Formula & Space group & System & Method & Remark & Result \\
\hline
B-Ta$_2$O$_5$ & #15 & point defect $\mathrm{Cr_{Ta}}$ & DFT-HSE06 & this method missed its lab check on levels & luminescence band width at 300 K for capture of an electron by the defect with charge -1 0.81 eV \\
amorphous SiO$_2$ with 4.1×10¹⁴ OH/cm² & - & reaction O-H* + MoCl5 → O-MoCl4* + HCl at a full inhibitor layer of methanesulfonic acid (bound by MeSO3H + OH* → CH3SO3* + H2O; 3.4 per nm²), lateral cell area: 1.45 nm² & HSE06-D3(BJ)//r2SCAN+rVV10 & not checked against measurements; a higher saddle may lie on the way; one patch of a glass that a learned potential made; the slab has a lower form & TS energy relative to separated reactants 2.03 eV; activation barrier relative to the adsorbed state 2.85 eV; increase in TS energy caused by the inhibitor, relative to the uninhibited surface, each at its best site 2.54 eV \\
a-InGaZnO (In:Ga:Zn = 5:1:3) & - & O atom (bonded to 2 In and 2 Zn at 1.89 to 2.32 Å), undefected host, quenched structure no. 3 & DFT-r2SCAN & such values missed their lab check; a learned potential made the glass & ¹⁷O quadrupolar coupling constant C_Q 0.64 MHz; asymmetry parameter of the nuclear quadrupole interaction 0.62 \\
bare Cu(111) & - & bis(ethylcyclopentadienyl)ruthenium adsorbed on a full inhibitor layer of benzenethiol (bound by PhSH → C6H5S* + ½ H2; 5.4 per nm²), less one molecule per cell,, 1.48 nm² cell & optB88-vdW//r2SCAN+rVV10 & not checked against measurements & adsorption energy of the intact molecule, negative when bound -0.75 eV \\
Σ43 (556)[1-10] symmetric tilt grain boundary in bcc Nb & - & - & DFT-PBEsol & the same calculation in r2SCAN missed its lab check; a lower structure may exist & grain boundary formation energy 1.379 J/m^2 \\
elementary step CH$_3$CHCO* + * → CH$_2$CHCO* + H* on Co(0001) & - & - & rev-vdW-DF2 & not checked against measurements & ΔE$_{rxn}$ (species adsorbed separately) -0.35 eV \\
a-GaZnO (Ga:Zn = 5:1) & - & O atom (neighbours Ga at 1.85 Å (which has 5 O), Ga at 1.87 Å (2 O), Ga at 1.96 Å (6 O); 2.94 Å from the defect) at an O vacancy holding one H (charge 0; as H on metal; the missing O was bonded to 3 Ga; nearest metals Ga at 1.6 Å, Ga at 1.8 Å, Ga at 2.3 Å, Ga at 3.4 Å and Ga at 3.5 Å) & DFT-r2SCAN & a learned potential made the glass; this form is never the stable one in HSE06 & spin-up minus spin-down s-electron count in the atomic PAW sphere 0.006 electrons; p-projected spin density integrated over the atomic PAW sphere 0.044 electrons \\
aqueous oxidation of the Ge-Si bond of GeH-Si at a corner of a ten-atom cage cut from silicon and capped with H, as on a (111) face, with Si elsewhere (a cluster model of SiGe) by peracetic acid & - & 3 additional explicit water molecules, 1 M etchant, stepwise oxidation & LC-ωPBE-D3(BJ)/SMD//B3LYP-D4 & this method missed its lab check; ωB97M-V's barriers for Ge and SiGe are far above those from measured etch rates & Gibbs energy of activation at 25 °C taken as the largest increase from the reactants or any preceding minimum 137.4 kJ mol⁻¹; log10(k$_{Eyring}$/s⁻¹) per bond at 25 °C with 1 mol/L etchant -11.3 \\
exchange equilibrium [PtCl₃(OH)₃]^2- + Cl^- + H^+ <=> [PtCl₄(OH)₂]^2- + H₂O in aqueous medium & - & - & ωB97M-V/C-PCM//B3LYP-D4 with no outer waters and a literature proton hydration energy & not checked against measurements, and ωB97M-V/SMD's mean absolute error on binding constants is 8.1 log units & common logarithm of the reaction equilibrium constant at 25 °C 9.4 \\
the gas-phase dissociation AlFI⁻ → AlI + F⁻ & - & - & ωB97M-V//ωB97X-D3(BJ) & not checked against measurements & dissociation energy D_0 3.72 eV \\
zinc-blende SiGe & #216 & point defect $\mathrm{Va_{Ge}}$, an ordered alloy, charge -3, spin 1/2, about C2v symmetry, nucleus: Ge with 4 Si at 2.41 to 2.46 Å, 4.35 Å from the atom with the most spin, mean of 4 alike & PBEsol on HSE06 geometries & a lower, rearranged state exists; the state is in doubt; the isotropic part lacks core polarization & isotropic ⁷³Ge hyperfine constant -4.77 MHz; anisotropic ⁷³Ge hyperfine coupling constant b (A∥ = a + 2b) -0.81 MHz \\
3C-SiC & F-43m & interstitial F, charge -1, no free-carrier scattering, 1e20 defects/cm³ & HSE06 (partly with r2SCAN force constants) + T-matrix and Boltzmann transport & the same calculation in r2SCAN missed its lab check on dopants that give free carriers; the defect's scattering is probably a little low & ⟨τ$_{ph}$-def⁻¹⟩ at 2 THz 0.13 ns⁻¹; ⟨τ$_{ph}$-def⁻¹⟩ at 3 THz 0.72 ns⁻¹; ⟨τ$_{ph}$-def⁻¹⟩ at 4 THz 2.5 ns⁻¹; ⟨τ$_{ph}$-def⁻¹⟩ at 6 THz 15 ns⁻¹; ⟨τ$_{ph}$-def⁻¹⟩ at 8 THz 65 ns⁻¹; ⟨τ$_{ph}$-def⁻¹⟩ at 12 THz 99 ns⁻¹ \\
clean W(110) surface & - & C atom (in C4H10AlO; bonded to 3 H and C; one of 2 alike) of reacted AlMe2(OiPr) (split into C4H10AlO (on W) and CH3 (on W)), surface concentration Γ = 0.88 nm⁻² & PBEsol ΔSCF on r2SCAN+rVV10 geometries & not checked against measurements; other products may be lower & core-level C 1s binding-energy shift (relative to C bonded to 3 H and C in gaseous AlMe2(OiPr), after adding the adsorbate-free surface's work function) -0.66 eV \\
B2 RuAl & Pm-3m & Fe on Ru's site & DFT-PBEsol & not checked against measurements & relaxation volume -1.4 Å3; solute local moment 2.0 Bohr magnetons; defect-induced magnetic moment change ΔM 2.1 Bohr magnetons; formation energy sensitivity to equibiaxial tensile strain in the (001) plane, ∂E$_{form}$/∂ε 20 meV/%; strain derivative of the defect formation energy under uniaxial tension along [100] 7 meV/% \\
intermediate of the gas-phase silylation Mo(CH2CHCH2)Cp(CO)2 + Si2H6 → Mo(SiH3)Cp(CO)2 + SiH3CH2CHCH2 & - & singlet, whose only reacting bonds are the old Mo-C and the new Mo-Si, off the path & ωB97X-D3(BJ) & - & d(Mo–C) for the bond broken by the reaction 2.31 Å; Mayer bond order of the Mo–C bond broken in the reaction 0.91; breaking Si–Si bond length 2.84 Å; Si–Si Mayer bond order (breaking bond) 0.21; Mo–Si distance (bond formed in the reaction) 2.56 Å; molybdenum-silicon bond order from Mayer analysis for the bond that the reaction forms 0.79 \\
the reaction Ir(acac)(CO)* → Ir(acac)* + CO* on Si-terminated IrSi(011) (axes b < a < c) & - & acac: acetylacetonate & optB88-vdW//rev-vdW-DF2 & the same calculation in rev-vdW-DF2 missed its lab check; the barrier may be far too high, as the path may not begin at the reactant's lowest pose & forward activation barrier from the adsorbed reactant 1.70 eV \\
Y-doped monoclinic ZrO$_2$ (P21/c) with Y on 12.5% of cation sites and charge-compensating vacancies on 3.12% of O sites & - & zero stress, one Zr$_{28}$Y$_4$O$_{62}$ special quasirandom structure (SQS) & DFT-PBEsol & not checked against measurements; a more distorted form of the stress-free polar phase is lower & energy above the polar orthorhombic phase (Pca2_1) -43.0 meV per formula unit \\
Si$_2$N$_2$O & #36 & $\mathrm{Al_{Si}}$–$\mathrm{H_{i}}$, charge -1, spin 1/2, about C1 symmetry, nucleus: O with 2 Si at 1.61 to 1.63 Å, 2.46 Å from the atom with the most spin & DFT-HSE06 & this charge is never the stable one & a$_{iso}$(¹⁷O) -15.4 MHz; A$_{dip}$(¹⁷O) (A∥ = A$_{iso}$ + 2A_dip) -3.51 MHz; quadrupolar coupling constant χ of oxygen-17 -5.39 MHz; nuclear quadrupole coupling asymmetry η 0.01; net spin within the atom's Voronoi cell 0.020 electrons; site-projected net spin of s character (PAW sphere) 0.002 electrons \\
gamma-TiH & #131 & structure optimized with r2SCAN & LAK + Boltzmann transport with a constant mean free path & the same calculation in r2SCAN missed its lab check; the lattice has imaginary phonons at 295 K in one or more functionals; a component's sign depends on the scattering that is assumed; so anisotropic that a polycrystal's value can lie far from the mean & ordinary R$_H$ at 295 K (H ∥ a, low-field limit, negative if electron-like) 0.400 ×10⁻¹⁰ m³/C; low-field ordinary Hall coefficient R$_H$ at 295 K for B ∥ c 1.94 ×10⁻¹⁰ m³/C; ordinary R$_H$ at 295 K (low-field limit, directional average, negative if electron-like) 0.914 ×10⁻¹⁰ m³/C \\
Lu$_3$BC$_3$ & #63 & r2SCAN-relaxed structure, a < b < c & DFT-r2SCAN & - & mean Fermi velocity v$_F$ 4.78 ×10⁵ m/s \\
the gas-phase dissociative electron attachment e⁻ + Mo(PhEt)(CO) → Mo(CO)⁻ + PhEt & - & PhEt: ethylbenzene & PBE0-D3(BJ)//ωB97X-D3(BJ) & not checked against measurements; the double hybrid and the other functionals disagree; a ground state's spin is unsure & 0 K thermochemical threshold energy 1.90 eV \\
cleavage of the Si–N bond of the silicon nitride cluster model Si(NH$_2$)$_3$-N(SiH$_3$)$_2$ by H$_3$PO$_4$ in aqueous solution & - & 3 additional explicit H₂O, etchant at 1 mol L⁻¹, associative reaction path & r2SCAN-D4/SMD//B3LYP-D4 & this method missed its lab check; probably overstates the barrier, as another protonated group would leave first; ωB97M-V's Si-N barriers are far below those from measured etch rates & Gibbs energy of activation at 25 °C taken as the largest increase from the reactants or any preceding minimum 59.7 kJ mol⁻¹; log10(k$_{Eyring}$/s⁻¹) per bond at 25 °C with 1 mol/L etchant 2.3 \\
Au & #225 & unsupported (111) film with a thickness of 0.95 nm, made, number of atomic layers N = 4 & PBEsol on rescaled r2SCAN geometries & this method missed its lab check on elements' work functions & workfunction ϕ 5.30 eV \\
intermetallic TiAl$_3$ & #139 & point defect $\mathrm{Ga_{Al}}$, most stable of the symmetry-inequivalent sites & optB86b-vdW on r2SCAN geometries & not checked against measurements & Ga impurity formation energy, referenced to bulk Ga and bulk Al -0.05 eV \\
LuNiAl & P-62m & r2SCAN structure & DFT-PBEsol & - & mean Fermi velocity v$_F$ 4.30 ×10⁵ m/s \\
polar orthorhombic (Pca21) ZrO$_2$ with Al on 6.25% of the cation sites and compensating vacancies on 1.56% of the O sites & - & Zr$_{30}$Al$_2$O$_{63}$ SQS supercell, one configuration, matched to the polar phase's (001) plane at -2% biaxial strain, own lowest-energy orientation & r2SCAN+rVV10 & not checked against measurements & shortest pseudocubic lattice parameter 4.943 Å; length of the middle pseudocubic axis 5.151 Å; max(a$_{pc}$, b$_{pc}$, c$_{pc}$) 5.274 Å \\
the gas-phase reaction SiCl3CH3 → SiCl2CH2 + HCl & - & - & RPBE//PBE0-D3(BJ) & - & reaction enthalpy at 298 K 302.2 kJ mol⁻¹ \\
free-standing (-111) slab of monoclinic (P21/c) HfO$_2$ with 5 cation layers & - & H$_2$O coverage of 4 per 44 Å² on each side & r2SCAN+rVV10 & not checked against measurements & surface stress f$_{xx}$ (x along the 6.69 Å cell edge, tensile > 0) 1.19 N/m; surface stress τ transverse to the 6.69 Å unit-cell edge (τ > 0 tensile) 1.57 N/m; absolute value of the shear surface stress τ$_{xy}$ with x parallel to the 6.69 Å lattice vector 0.04 N/m \\
initially clean Al(110) after adsorption of 6.7 S atoms per nm² & - & lateral cell area of 0.90 nm² & r2SCAN+rVV10 & a rebuilt layer, which a real surface needn't reach; this method missed its lab check on level shifts & vacuum level relative to the Fermi level 4.31 eV; work function change relative to the unmodified surface 0.14 eV \\
β-Si3N4(0001) with 6.0 NH2 and 6.0 NH per nm² & - & loss peak (mostly the Mo-N stretch of N bonded to Mo and Si) in the infrared difference spectrum (after less before, reacting groups only, field normal to the surface, 20 cm-1 line width) of the step N-MoF5* + N2H4 → N-MoF4(NHNH2)* + HF (earlier: MoF6 binds at N-H and loses F as HF; one surface proton had also moved), 1.5 nm² cell & r2SCAN+rVV10 & such values missed their lab check in r2SCAN+rVV10; the product may have lower forms & harmonic vibrational frequency 1107 cm^-1 \\
gas-phase dissociation Si(NMe2) → Si + NMe2 & - & - & CCSD(T)//ωB97X-D3(BJ) & not checked against measurements & bond dissociation energy D_0 3.95 eV \\
Se adsorbed on free-standing single-layer 2H-WS$_2$ & - & - & r2SCAN+rVV10 & not checked against measurements & binding energy of the free neutral atom to the sheet (positive if bound) 1.36 eV \\